Calculated properties

An N atom (in a molecule with no bond to the surface; bonded to 2 H and C; accepting an H bond from O, donating an H bond to O) of intact adsorbed BuNH2 on amorphous SiO2 with 4.1 OH per nm² (coverage 0.69 per nm²) was studied in r²SCAN ΔSCF on r²SCAN+rVV10 geometries (remark: not checked against measurements; one small patch, and a learned potential made the glass; the surface is metastable, as it has a lower form), where its core-level N 1s binding-energy shift (relative to N bonded to 2 H and C in gaseous BuNH2) equals 0.40 eV, its initial-state part of the N 1s shift (relative to N bonded to 2 H and C in gaseous BuNH2) equals 1.48 eV and its final-state (screening) part of the N 1s shift (relative to N bonded to 2 H and C in gaseous BuNH2) equals -1.08 eV.